Computed values

* corundum (Al₂O₃), O-O pair (Oᵢ–Oᵢ), charge 0, C2 symmetry, local vibrational mode: the 4th highest of 4 found about its light atoms, mostly of atoms other than the defect's O and O: r²SCAN (remark: the structure may be metastable in r2SCAN; may lie within the host's longitudinal optical band) kinetic energy distribution (KED) fraction of the mode for O at 1.37 Å from the defect O (higher-share atom of 2) 0.23, mode localization by kinetic energy fraction on the more weakly participating of 2 O neighbors 1.37 Å from the defect's O 0.23, normalised kinetic energy distribution (KED) weight of the Al atom contributing more to the mode out of 2 nearby 0.12, mode kinetic energy fraction on the smaller contributor of 2 nearby Al atoms 0.11, KE(O)/KE(mode) for one of the defect's two O atoms 0.03, fractional contribution to the mode's kinetic energy from the defect's other oxygen atom 0.02
* alpha-quartz SiO₂, C-K pair (C_{O}–Kᵢ), charge -1, C1 symmetry, local vibrational mode: the only one, in a phonon gap: r²SCAN mode kinetic energy fraction on the smaller contributor of 2 nearby O atoms 0.02, tilt of the defect C atom's oscillation direction away from the c-axis 52 °
* 4H-SiC, O-H pair (O_{C}–Hᵢ), 4H polytype, charge +1, C1 symmetry, local vibrational mode: the 3rd highest of 4, a bend or wag of H across its bonds to Si and Si: r²SCAN (remark: the structure may be metastable in r2SCAN; may lie within the host's longitudinal optical band) fractional contribution of the defect's hydrogen atom to the kinetic energy of the mode 0.59, normalised kinetic energy distribution (KED) weight of the C atom contributing more to the mode out of 2 nearby 0.17, mode kinetic energy fraction on the smaller contributor of 2 nearby C atoms 0.16, tilt of the defect H atom's oscillation direction away from the c-axis 47 °
* wurtzite GaN (space group P63mc), F on N's site next to interstitial H, charge +1, C1 symmetry, local vibrational mode: the 4th highest of 4, in a phonon gap: r²SCAN fractional contribution of the defect's fluorine atom to the kinetic energy of the mode 0.75, squared amplitude of the normalized mass-weighted eigenvector on a Ga atom 1.93 Å from the defect F 0.07, squared amplitude of the normalized mass-weighted eigenvector on a Ga atom 1.95 Å from the defect F 0.05, fractional contribution of the defect's hydrogen atom to the kinetic energy of the mode 0.02, tilt of the defect F atom's oscillation direction away from the c-axis 37 °
* diamond cubic Si (space group Fd-3m), C on Si's site next to interstitial N, charge 0, C1 symmetry, local vibrational mode: the 5th highest of 5: r²SCAN fractional contribution of the defect's carbon atom to the kinetic energy of the mode 0.76, squared amplitude of the normalized mass-weighted eigenvector on a Si atom 2.00 Å from the defect C 0.12, squared amplitude of the normalized mass-weighted eigenvector on a Si atom 2.02 Å from the defect C 0.03, squared amplitude of the normalized mass-weighted eigenvector on a Si atom 1.98 Å from the defect C 0.02, tilt of the defect C atom's oscillation direction away from ⟨111⟩ 11 °
* bixbyite In2O3 (space group Ia-3), N on O's site next to Si on In's site, charge +3, C1 symmetry, local vibrational mode: the highest of 6, mainly a stretch of O-N: r²SCAN fractional contribution of the defect's nitrogen atom to the kinetic energy of the mode 0.54, squared amplitude of the normalised mass-weighted eigenvector on one O atom at a distance of 1.37 Å from the defect N 0.44, tilt of the defect N atom's oscillation direction away from ⟨111⟩ 6 °
* HfSiO4 (space group I41/amd), F on O's site next to interstitial H, charge 0, C1 symmetry, local vibrational mode: the 3rd highest of 4, mostly of atoms other than the defect's H and F, in a phonon gap: r²SCAN squared amplitude of the normalized mass-weighted eigenvector on a Si atom 1.45 Å from the defect H 0.24, normalised kinetic energy distribution (KED) weight of the O atom contributing more to the mode out of 2 nearby 0.23, mode kinetic energy fraction on the smaller contributor of 2 nearby O atoms 0.15, fractional contribution of the defect's hydrogen atom to the kinetic energy of the mode 0.10
* zinc-blende CdTe (space group F-43m), As on Te's site next to interstitial H, charge 0, C3v symmetry, local vibrational mode: the 2nd highest of 3, a bend or wag of H across its bond to As, 2-fold degenerate: r²SCAN fractional contribution of the defect's hydrogen atom to the kinetic energy of the mode 0.97, squared amplitude of the normalised mass-weighted eigenvector on one As atom at a distance of 1.53 Å from the defect H 0.02
* diamond-cubic Ge (space group Fd-3m, #227), N-Si pair (N_{Ge}–Si_{Ge}), at the measured lattice, charge +1, C3v symmetry, local vibrational mode: the 3rd highest of 4, shared by the defect's N and Si, 2-fold degenerate: r²SCAN fraction of the mode's kinetic energy on a Ge atom 2.20 Å from the defect's N atom (2nd largest fraction among 3 such atoms) 0.03, kinetic energy fraction of the mode localised on the 3rd largest contributor of the 3 Ge neighbours at 2.20 Å from the defect N 0.03
* monoclinic HfO₂, Nb-N pair (Nb_{Hf}–Nᵢ), charge +2, C1 symmetry, local vibrational mode: the only one: r²SCAN fractional contribution of the defect's nitrogen atom to the kinetic energy of the mode 0.52, squared amplitude of the normalised mass-weighted eigenvector on one O atom at a distance of 1.44 Å from the defect N 0.32, squared amplitude of the normalised mass-weighted eigenvector on one O atom at a distance of 1.49 Å from the defect N 0.12
* beta-Ga2O3 (space group C2/m), Hf on Ga's site next to N on O's site, charge 0, at a 4-fold site of O and a 6-fold site of Ga, C1 symmetry, local vibrational mode: the only one, mainly a stretch of Ga-N: r²SCAN (remark: may lie within the host's longitudinal optical band) fractional contribution of the defect's nitrogen atom to the kinetic energy of the mode 0.69, kinetic energy distribution (KED) fraction for one oxygen atom in the vicinity of the defect 0.10, squared amplitude of the normalized mass-weighted eigenvector on a Ga atom 1.85 Å from the defect N 0.03
* beta-Si₃N₄, C-P pair (C_{Si}–P_{Si}), charge -3, C1 symmetry, local vibrational mode: the highest of 5 found about its light atoms, mainly a stretch of N-P: r²SCAN (remark: the defect has a further local mode, which wasn't calculated; further local modes may be missing) squared amplitude of the normalised mass-weighted eigenvector on one N atom at a distance of 1.53 Å from the defect P 0.79, fractional contribution of the defect's phosphorus atom to the kinetic energy of the mode 0.13
* 2H-MoS₂, C-Ti pair (C_{S}–Ti_{Mo}), 2H polytype, at the measured lattice, charge -1, Cs symmetry, local vibrational mode: the 3rd highest of 3: r²SCAN (remark: may lie within the host's longitudinal optical band) fractional contribution of the defect's carbon atom to the kinetic energy of the mode 0.56, squared amplitude of the normalized mass-weighted eigenvector on a Ti atom 2.04 Å from the defect C 0.15, squared amplitude of the normalized mass-weighted eigenvector on a Mo atom 2.00 Å from the defect C 0.07, squared amplitude of the normalized mass-weighted eigenvector on a Mo atom 2.01 Å from the defect C 0.07, squared amplitude of the normalised mass-weighted eigenvector on one S atom at a distance of 2.07 Å from the defect C 0.02, tilt of the defect C atom's oscillation direction away from the c-axis 9 °
* zinc-blende SiGe, Sn-H pair (Sn_{Ge}–Hᵢ), an ordered alloy, charge -1, C3v symmetry, local vibrational mode: the 2nd highest of 4, a bend or wag of H across its bond to Si, 2-fold degenerate: r²SCAN (remark: the cell may be too small) fractional contribution of the defect's hydrogen atom to the kinetic energy of the mode 0.98
* HfZrO4 (space group Pc), interstitial H next to interstitial H, polar orthorhombic phase, Hf and Zr in alternate (001) planes, charge 0, C1 symmetry, local vibrational mode: the 2nd highest of 4, a rattling of H2 mixed with its rotation, which is far from harmonic: r²SCAN fractional contribution to the mode's kinetic energy from the defect's other hydrogen atom 0.83, KE(H)/KE(mode) for one of the defect's two H atoms 0.14
* wurtzite AlN, vacancy-H pair (V_{Al}–Hᵢ), charge -2, Cs symmetry, local vibrational mode: the highest of 3, mainly a stretch of N-H: r²SCAN fractional contribution of the defect's hydrogen atom to the kinetic energy of the mode 0.94, squared amplitude of the normalised mass-weighted eigenvector on one N atom at a distance of 1.03 Å from the defect H 0.06, tilt of the defect H atom's oscillation direction away from the c-axis 71 °
* zinc-blende InP (space group F-43m, #216), C substituting for P (C_{P}), charge -1, Td symmetry, local vibrational mode: the only one, 3-fold degenerate: r²SCAN fractional contribution of the defect's carbon atom to the kinetic energy of the mode 0.95
* zinc-blende GaAs, B-vacancy pair (B_{Ga}–V_{Ga}), charge -3, Cs symmetry, local vibrational mode: the highest of 3: r²SCAN fractional contribution of the defect's boron atom to the kinetic energy of the mode 0.94, squared amplitude of the normalised mass-weighted eigenvector on one As atom at a distance of 2.14 Å from the defect B 0.04, tilt of the defect B atom's oscillation direction away from ⟨110⟩ 7 °
* InGaZnO4 (space group P2/m), interstitial H, Ga and Zn ordered in rows, charge +1, C1 but nearly Cs symmetry, local vibrational mode: the 3rd highest of 3, a bend or wag of H across its bond to O: r²SCAN (remark: may lie within the host's longitudinal optical band) fractional contribution of the defect's hydrogen atom to the kinetic energy of the mode 0.73, kinetic energy distribution (KED) fraction for one oxygen atom in the vicinity of the defect 0.03, squared amplitude of the normalised mass-weighted eigenvector on one O atom at a distance of 0.97 Å from the defect H 0.03
* Si2N2O (space group Cmc21), N on O's site next to interstitial H, charge 0, Cs symmetry, local vibrational mode: the 2nd highest of 2, a bend or wag of H across its bond to N: r²SCAN (remark: may lie within the host's longitudinal optical band) fractional contribution of the defect's hydrogen atom to the kinetic energy of the mode 0.64, fractional contribution of the defect's nitrogen atom to the kinetic energy of the mode 0.24
* wurtzite ZnO (space group P6₃mc, #186), Sn-H pair (Sn_{Zn}–Hᵢ), charge +1, Cs symmetry, local vibrational mode: the 4th highest of 4, mostly of atoms other than the defect's H, in a phonon gap: r²SCAN squared amplitude of the normalised mass-weighted eigenvector on one O atom at a distance of 0.97 Å from the defect H 0.63, normalised kinetic energy distribution (KED) weight of the Zn atom contributing more to the mode out of 2 nearby 0.07, mode kinetic energy fraction on the smaller contributor of 2 nearby Zn atoms 0.06, fractional contribution of the defect's hydrogen atom to the kinetic energy of the mode 0.04, kinetic energy distribution (KED) fraction for one tin atom in the vicinity of the defect 0.03, kinetic energy distribution (KED) fraction for one oxygen atom in the vicinity of the defect 0.02
* m-ZrO₂, interstitial N (Nᵢ), charge +2, C1 symmetry, local vibrational mode: the highest of 2: r²SCAN fractional contribution of the defect's nitrogen atom to the kinetic energy of the mode 0.63, squared amplitude of the normalised mass-weighted eigenvector on one O atom at a distance of 1.36 Å from the defect N 0.22, squared amplitude of the normalised mass-weighted eigenvector on one O atom at a distance of 1.37 Å from the defect N 0.14